DFT results

## In₂Ga₃AsSb₄(010) surface in Imm2, thickness t = 6.6 Å
HISS results
ionization potential: 4.98 eV

## Sc₂InN₃(001) surface in P4/nmm, thickness t = 13.6 Å
DFT-r2SCAN results
ionization potential: 4.22 eV